r²SCAN run on BaSrAl (space group I4mm, No. 107) finished: average Bader volume per Ba atom = 40.1 Å^3, average Bader volume per Sr atom = 31.9 Å^3, average Bader volume per Al atom = 54.8 Å^3